Calculated properties

| Crystal | System | Functional | Remark | Result |
|---|---|---|---|---|
| amorphous indium-zinc oxide (1:3 In:Zn) | In atom (neighbours O at 2.07, 2.08, 2.15, 2.17 and 2.31 Å; nearest metal Zn at 2.92 Å; 3.84 Å from the defect) at an O vacancy (charge +1; the missing O was bonded to 2 In and 2 Zn; nearest metals In at 1.8 Å, In at 2.3 Å, Zn at 2.5 Å, Zn at 2.9 Å and Zn at 2.9 Å) | HSE06 on r2SCAN geometries | a learned potential made the glass; it may ionize in a larger cell; this form is never the stable one in HSE06 | atomic s spin population ρ$_s$ in the PAW sphere 0.004 electrons; p-orbital spin population in the atom's PAW sphere 0.000 electrons; d contribution to the atomic spin moment inside the PAW sphere 0.000 electrons |
| a-In–Ga–Zn–O with cation ratio In:Ga:Zn = 1:4:1 | O atom (neighbours Ga at 1.87 Å (which has 4 O), Ga at 1.90 Å (3 O), In at 2.17 Å (6 O); 3.35 Å from the defect) at an O vacancy holding one H (charge 0; as H on metal; the missing O was bonded to 2 Ga and 1 Zn; nearest metals Ga at 1.7 Å, Ga at 2.0 Å, Zn at 2.2 Å, Ga at 3.3 Å and Ga at 3.3 Å) | DFT (r2SCAN) | a learned potential made the glass; it may ionize in a larger cell; this form is never the stable one in HSE06 | atomic s spin population ρ$_s$ in the PAW sphere 0.011 electrons; p-orbital spin population in the atom's PAW sphere 0.062 electrons |
| amorphous In-Zn oxide (In:Zn = 1:2) | Zn atom (neighbours O at 1.96, 2.01 and 2.06 Å; nearest metal Zn at 2.63 Å; 1.77 Å from the defect) with the most spin in its sphere at an O vacancy (charge +1; the missing O was bonded to 3 Zn; nearest metals Zn at 1.7 Å, Zn at 1.8 Å, Zn at 2.1 Å, Zn at 2.9 Å and Zn at 3.2 Å) | LAK on r2SCAN geometries | a learned potential made the glass; it may ionize in a larger cell; this form is never the stable one in HSE06 | atomic s spin population ρ$_s$ in the PAW sphere 0.066 electrons; p-orbital spin population in the atom's PAW sphere 0.056 electrons; d contribution to the atomic spin moment inside the PAW sphere 0.006 electrons |
| a-In–Ga–Zn–O with cation ratio In:Ga:Zn = 3:1:2 | O atom (neighbours Ga at 1.80 Å (which has 3 O), Zn at 1.98 Å (4 O), In at 2.12 Å (5 O); 2.98 Å from the defect) at an O vacancy (charge +1; the missing O was bonded to 1 In, 1 Ga and 2 Zn; nearest metals Ga at 2.0 Å, Zn at 2.1 Å, Zn at 2.3 Å, In at 2.6 Å and Ga at 3.3 Å) | HSE06 on r2SCAN geometries | a learned potential made the glass; this form is never the stable one in HSE06 | atomic s spin population ρ$_s$ in the PAW sphere 0.007 electrons; p-orbital spin population in the atom's PAW sphere 0.079 electrons |
| amorphous In-Ga-Zn oxide (In:Ga:Zn = 2:3:1) | In atom (neighbours O at 2.10, 2.13, 2.15, 2.20 and 2.33 Å; nearest metal Ga at 3.14 Å; 2.56 Å from the defect) at an O vacancy (charge +1; the missing O was bonded to 2 In and 1 Ga; nearest metals Ga at 1.6 Å, In at 2.5 Å, In at 2.6 Å, Zn at 2.9 Å and Ga at 2.9 Å) | LAK on r2SCAN geometries | a learned potential made the glass; this form is never the stable one in HSE06 | atomic s spin population ρ$_s$ in the PAW sphere 0.018 electrons; p-orbital spin population in the atom's PAW sphere 0.020 electrons; d contribution to the atomic spin moment inside the PAW sphere 0.010 electrons |
| amorphous Ga2O3 | O atom (neighbours Ga at 1.86 Å (which has 3 O), Ga at 1.88 Å (4 O), Ga at 1.90 Å (5 O); 2.98 Å from the defect) at an O vacancy (charge +1; the missing O was bonded to 4 Ga; nearest metals Ga at 1.8 Å, Ga at 2.2 Å, Ga at 2.2 Å, Ga at 2.3 Å and Ga at 3.4 Å) | DFT (r2SCAN) | a learned potential made the glass; this form is never the stable one in HSE06 | atomic s spin population ρ$_s$ in the PAW sphere 0.004 electrons; p-orbital spin population in the atom's PAW sphere 0.055 electrons |
| amorphous indium-gallium oxide (1:2 In:Ga) | O atom (neighbours Ga at 1.81 Å (which has 4 O), In at 1.98 Å (4 O); 2.3 Å from the defect) at an O vacancy (charge +1; the missing O was bonded to 2 In and 1 Ga; nearest metals Ga at 1.9 Å, In at 2.1 Å, In at 2.7 Å, Ga at 3.5 Å and Ga at 3.5 Å) | HSE06 on r2SCAN geometries | a learned potential made the glass; this form is never the stable one in HSE06 | atomic s spin population ρ$_s$ in the PAW sphere 0.003 electrons; p-orbital spin population in the atom's PAW sphere 0.031 electrons |
| amorphous In-Ga oxide (In:Ga = 1:1) | In atom (neighbours O at 2.09, 2.11, 2.16, 2.18 and 2.28 Å; H at 2.44 Å; nearest metal Ga at 3.14 Å; 2.11 Å from the defect) at an O vacancy holding two H (charge +1; as H2; the missing O was bonded to 1 In and 2 Ga; nearest metals Ga at 1.8 Å, In at 2.1 Å, Ga at 3.0 Å, Ga at 3.0 Å and Ga at 3.2 Å) | HSE06 on r2SCAN geometries | a learned potential made the glass; it may ionize in a larger cell; this form is never the stable one in HSE06 | atomic s spin population ρ$_s$ in the PAW sphere 0.046 electrons; p-orbital spin population in the atom's PAW sphere 0.034 electrons; d contribution to the atomic spin moment inside the PAW sphere 0.010 electrons |
| a-In–Ga–Zn–O with cation ratio In:Ga:Zn = 4:1:1 | O atom (neighbours Ga at 1.85 Å (which has 3 O), Zn at 2.04 Å (4 O), Ga at 2.09 Å (5 O), In at 2.21 Å (5 O); 2.8 Å from the defect) at an O vacancy (charge +1; the missing O was bonded to 1 In, 1 Ga and 2 Zn; nearest metals Ga at 1.7 Å, Zn at 2.3 Å, In at 2.4 Å, Zn at 2.5 Å and Zn at 3.3 Å) | HSE06 on r2SCAN geometries | a learned potential made the glass; it may ionize in a larger cell; this form is never the stable one in HSE06 | atomic s spin population ρ$_s$ in the PAW sphere 0.005 electrons; p-orbital spin population in the atom's PAW sphere 0.043 electrons |
| a-In–Ga–Zn–O with cation ratio In:Ga:Zn = 2:1:1 | In atom (neighbours O at 2.10, 2.13, 2.17, 2.17 and 2.19 Å; nearest metal In at 3.16 Å; 2.13 Å from the defect) at an O vacancy (charge +1; the missing O was bonded to 3 In; nearest metals In at 1.8 Å, In at 2.1 Å, In at 2.3 Å, In at 3.1 Å and Ga at 3.3 Å) | LAK on r2SCAN geometries | a learned potential made the glass; it may ionize in a larger cell; this form is never the stable one in HSE06 | atomic s spin population ρ$_s$ in the PAW sphere 0.022 electrons; p-orbital spin population in the atom's PAW sphere 0.017 electrons; d contribution to the atomic spin moment inside the PAW sphere 0.008 electrons |
| a-In–Ga–Zn–O with cation ratio In:Ga:Zn = 1:1:4 | Zn atom (neighbours O at 1.98, 1.98 and 1.99 Å; nearest metal Ga at 2.90 Å; 1.92 Å from the defect) at an O vacancy holding one H (charge 0; as H on metal; the missing O was bonded to 1 Ga and 2 Zn; nearest metals Ga at 1.8 Å, Zn at 1.9 Å, Zn at 2.1 Å, Zn at 3.2 Å and Zn at 3.2 Å) | DFT (r2SCAN) | a learned potential made the glass; this form is never the stable one in HSE06 | atomic s spin population ρ$_s$ in the PAW sphere 0.024 electrons; p-orbital spin population in the atom's PAW sphere 0.028 electrons; d contribution to the atomic spin moment inside the PAW sphere 0.013 electrons |
| a-In–Ga–Zn–O with cation ratio In:Ga:Zn = 1:3:6 | In atom (neighbours O at 2.09, 2.12, 2.16, 2.24 and 2.27 Å; nearest metal Ga at 2.87 Å; 3.78 Å from the defect) at an O vacancy (charge +1; the missing O was bonded to 2 Ga and 1 Zn; nearest metals Ga at 1.7 Å, Ga at 1.7 Å, Zn at 2.0 Å, Zn at 3.1 Å and Zn at 3.5 Å) | LAK on r2SCAN geometries | a learned potential made the glass; this form is never the stable one in HSE06 | atomic s spin population ρ$_s$ in the PAW sphere 0.004 electrons; p-orbital spin population in the atom's PAW sphere 0.002 electrons; d contribution to the atomic spin moment inside the PAW sphere 0.000 electrons |
| low-density a-InGaZnO$_4$ (ρ = 5.53 g/cm³) | In atom (neighbours O at 2.07, 2.08, 2.14, 2.17, 2.28 and 2.35 Å; nearest metal Zn at 2.90 Å; 3.81 Å from the defect) at interstitial H (charge 0; as H on metal; nearest metals Zn at 1.8 Å, In at 2.2 Å, In at 3.0 Å, Zn at 3.1 Å and Zn at 3.3 Å) | DFT (r2SCAN) | a learned potential made the glass; the structure isn't a minimum in HSE06; this form is never the stable one in HSE06 | atomic s spin population ρ$_s$ in the PAW sphere -0.002 electrons; p-orbital spin population in the atom's PAW sphere -0.001 electrons; d contribution to the atomic spin moment inside the PAW sphere 0.001 electrons |
| a-In–Ga–Zn–O with cation ratio In:Ga:Zn = 2:1:2 | O atom (neighbours Zn at 1.94 Å (which has 4 O), Ga at 2.00 Å (5 O), In at 2.24 Å (5 O), In at 2.26 Å (5 O); 2.63 Å from the defect) at interstitial H (charge 0; as H on metal; nearest metals Zn at 1.7 Å, Zn at 1.8 Å, In at 2.9 Å, In at 3.3 Å and In at 3.5 Å) | DFT (r2SCAN) | a learned potential made the glass; the structure isn't a minimum in HSE06; this form is never the stable one in HSE06 | atomic s spin population ρ$_s$ in the PAW sphere 0.003 electrons; p-orbital spin population in the atom's PAW sphere 0.082 electrons |
| amorphous indium-gallium oxide (1:5 In:Ga) | O atom (neighbours Ga at 1.83 Å (which has 3 O), Ga at 1.89 Å (5 O), Ga at 1.99 Å (5 O); 2.93 Å from the defect) at an O vacancy (charge +1; the missing O was bonded to 3 Ga; nearest metals Ga at 1.8 Å, Ga at 1.8 Å, Ga at 2.1 Å, Ga at 3.6 Å and Ga at 3.7 Å) | LAK on r2SCAN geometries | a learned potential made the glass; this form is never the stable one in HSE06 | atomic s spin population ρ$_s$ in the PAW sphere 0.006 electrons; p-orbital spin population in the atom's PAW sphere 0.059 electrons |
| amorphous In-Ga-Zn oxide (In:Ga:Zn = 5:1:6) | O atom (neighbours Zn at 1.91 Å (which has 3 O), Zn at 1.99 Å (4 O), Zn at 2.14 Å (4 O), In at 2.32 Å (6 O); 2.78 Å from the defect) at an O vacancy (charge +1; the missing O was bonded to 1 In and 2 Zn; nearest metals Zn at 1.9 Å, Zn at 1.9 Å, In at 2.3 Å, Zn at 2.8 Å and Zn at 3.1 Å) | HSE06 on r2SCAN geometries | a learned potential made the glass; it may ionize in a larger cell; this form is never the stable one in HSE06 | atomic s spin population ρ$_s$ in the PAW sphere 0.005 electrons; p-orbital spin population in the atom's PAW sphere 0.042 electrons |
| amorphous In-Ga-Zn oxide (In:Ga:Zn = 1:3:2) | Ga atom (neighbours O at 1.84, 1.88, 1.90, 2.09 and 2.10 Å; nearest metal Zn at 3.04 Å; 4.66 Å from the defect) at an O vacancy holding one H (charge 0; as H on metal; the missing O was bonded to 1 In and 2 Ga; nearest metals Ga at 1.6 Å, Ga at 1.9 Å, In at 2.5 Å, Zn at 3.3 Å and In at 3.5 Å) | HSE06 on r2SCAN geometries | a learned potential made the glass; it may ionize in a larger cell; this form is never the stable one in HSE06 | atomic s spin population ρ$_s$ in the PAW sphere 0.004 electrons; p-orbital spin population in the atom's PAW sphere 0.004 electrons; d contribution to the atomic spin moment inside the PAW sphere 0.001 electrons |
| amorphous gallium-zinc oxide (5:1 Ga:Zn) | O atom (neighbours Ga at 1.80 Å (which has 3 O), Ga at 1.82 Å (4 O), Zn at 2.08 Å (5 O); 3.03 Å from the defect) at an O vacancy (charge +1; the missing O was bonded to 2 Ga and 1 Zn; nearest metals Ga at 1.9 Å, Ga at 1.9 Å, Zn at 2.6 Å, Ga at 3.1 Å and Ga at 3.3 Å) | LAK on r2SCAN geometries | a learned potential made the glass; this form is never the stable one in HSE06 | atomic s spin population ρ$_s$ in the PAW sphere 0.002 electrons; p-orbital spin population in the atom's PAW sphere 0.064 electrons |
| amorphous In-Zn oxide (In:Zn = 5:1) | O atom (neighbours In at 2.14 Å (which has 5 O), In at 2.23 Å (6 O), In at 2.27 Å (6 O), In at 2.34 Å (4 O); 4.75 Å from the defect) at an O vacancy holding one H (charge 0; as H on metal; the missing O was bonded to 3 In and 1 Zn; nearest metals Zn at 2.1 Å, In at 2.1 Å, In at 2.2 Å, In at 2.4 Å and In at 3.4 Å) | LAK on r2SCAN geometries | a learned potential made the glass; it may ionize in a larger cell; this form is never the stable one in HSE06 | atomic s spin population ρ$_s$ in the PAW sphere 0.006 electrons; p-orbital spin population in the atom's PAW sphere 0.052 electrons |
| amorphous indium-gallium oxide (3:1 In:Ga) | In atom (neighbours O at 2.01, 2.07, 2.09 and 2.10 Å; nearest metal Ga at 3.23 Å; 4.42 Å from the defect) at an O vacancy (charge +1; the missing O was bonded to 3 In and 1 Ga; nearest metals Ga at 1.7 Å, In at 1.9 Å, In at 2.4 Å, In at 3.2 Å and Ga at 3.4 Å) | HSE06 on r2SCAN geometries | a learned potential made the glass; it may ionize in a larger cell; this form is never the stable one in HSE06 | atomic s spin population ρ$_s$ in the PAW sphere 0.006 electrons; p-orbital spin population in the atom's PAW sphere 0.004 electrons; d contribution to the atomic spin moment inside the PAW sphere 0.001 electrons |
| amorphous indium-zinc oxide (2:1 In:Zn) | H atom (neighbours Zn at 1.80 Å (which has 4 O), In at 2.29 Å (5 O), In at 2.41 Å (4 O); nearest O at 2.33 and 2.47 Å) with the most spin in its sphere at an O vacancy holding two H (charge +1; as two H on metals; the missing O was bonded to 3 In and 1 Zn; nearest metals In at 2.2 Å, In at 2.2 Å, In at 2.5 Å, Zn at 2.6 Å and In at 3.3 Å) | LAK on r2SCAN geometries | a learned potential made the glass; the structure isn't a minimum in HSE06; this form is never the stable one in HSE06 | atomic s spin population ρ$_s$ in the PAW sphere 0.200 electrons |
| amorphous Ga-Zn oxide (Ga:Zn = 1:5) | O atom (neighbours Ga at 1.98 Å (which has 5 O), Zn at 1.99 Å (4 O), Zn at 2.03 Å (5 O), Zn at 2.04 Å (5 O); 2.45 Å from the defect) at interstitial H (charge 0; as H on metal; nearest metals Zn at 1.7 Å, Zn at 1.8 Å, Zn at 3.0 Å, Zn at 3.1 Å and Zn at 3.3 Å) | LAK on r2SCAN geometries | a learned potential made the glass; this form is never the stable one in HSE06 | atomic s spin population ρ$_s$ in the PAW sphere 0.004 electrons; p-orbital spin population in the atom's PAW sphere 0.099 electrons |
| amorphous gallium-zinc oxide (1:1 Ga:Zn) | Zn atom (neighbours O at 1.98, 2.01, 2.08 and 2.14 Å; nearest metal Ga at 2.91 Å; 2.14 Å from the defect) at an O vacancy (charge +1; the missing O was bonded to 2 Ga and 1 Zn; nearest metals Ga at 1.8 Å, Zn at 2.1 Å, Ga at 2.6 Å, Zn at 3.2 Å and Ga at 3.5 Å) | HSE06 on r2SCAN geometries | a learned potential made the glass; this form is never the stable one in HSE06 | atomic s spin population ρ$_s$ in the PAW sphere 0.013 electrons; p-orbital spin population in the atom's PAW sphere 0.015 electrons; d contribution to the atomic spin moment inside the PAW sphere 0.008 electrons |
| amorphous-phase In$_2$O$_3$ | O atom (neighbours In at 2.16 Å (which has 5 O), In at 2.19 Å (5 O), In at 2.19 Å (3 O), In at 2.29 Å (5 O); 3.61 Å from the defect) at an O vacancy holding one H (charge 0; as H on metal; the missing O was bonded to 3 In; nearest metals In at 2.1 Å, In at 2.5 Å, In at 2.5 Å, In at 3.3 Å and In at 3.6 Å) | DFT (r2SCAN) | a learned potential made the glass; it may ionize in a larger cell; this form is never the stable one in HSE06 | atomic s spin population ρ$_s$ in the PAW sphere 0.006 electrons; p-orbital spin population in the atom's PAW sphere 0.041 electrons |